DFT results

| Formula | Space group | Functional | Interband ε2 (0.5 eV) | Interband ε2 (0.75 eV) | Interband ε2 (1 eV) | Interband ε2 (1.25 eV) | Interband ε2 (1.5 eV) | Interband ε2 (2 eV) |
|---|---|---|---|---|---|---|---|---|
| orthorhombic yttrium cobalt silicide YCo<sub>2</sub>Si<sub>4</sub> | No. 62 | r²SCAN | 31 | 25 | 17 | 14 | 15 | 20 |